Calculated properties

[r2SCAN+rVV10] triclinic ZrWMoO7 (space group P1, no. 1): ρ = 6.77 g/cm3, energy relative to the most stable decomposition products = 35 meV atom⁻¹, energy of cohesion = 6.72 eV per atom, total DOS at the Fermi energy = 0.05 per eV per atom
[vdW-DF3-opt2] orthorhombic RhSbSe3 (space group Pnma, no. 62): total magnetic moment per atom = 0.00 μB per atom
[r2SCAN] triclinic Mg3TaO5 (space group P1, no. 1): enthalpy of formation = -2.93 eV per atom
[r2SCAN] trigonal V3Mn2Fe (space group P-3m1, no. 164): energy relative to the most stable decomposition products = 5 meV atom⁻¹, total DOS at the Fermi energy = 0.51 per eV per atom